Calculated properties

| Formula | Symmetry | System | Theory | Remark | Result |
|---|---|---|---|---|---|
| PbSi5C5Sn | No. 156 | at 1 GPa | vdW-DF-C09 | doubtful | DOS within ~0.4 eV of E_F 0.129 states/eV per atom |
| AgBS2 | No. 160 | - | PBEsol | - | average volume per atom 15.9 Å3/atom |
| PbZrBa2O6 | No. 123 | -1% biaxial strain in the (110) plane | HSE06@PBE | doubtful: the step to a band edge, which was taken from another method's bands, may not hold here | computed bandgap 2.79 eV |
| Al2CS | No. 160 | +1% uniaxial strain along [1-100] | PET-OMAD-S (machine-learned potential) | without LO-TO splitting | top zone-centre optical mode 726 cm^-1 |